Calculated properties

Crystal; Symmetry; Method; Result
Ti₂Cd; I4/mmm; BEEF-vdW; lowest optical phonon at the zone centre (negative if imaginary) 101.3 cm⁻¹
Rh₃Al; Pm-3m; PBEsol+DMFT; "largest lasting moment of a d shell in the paramagnet 0.096 μB; largest instantaneous moment of a d shell 1.234 μB; mass enhancement of the quasiparticles 1.181"
Ru₃WO₈; Immm; r2SCAN+D3(BJ)-ATM; density of states within about 0.4 eV of the Fermi level 0.444 states/eV per atom
La₂Sc₄InGa₅; I4/mmm; r2SCAN+SOC; volume 21.8 Å³/atom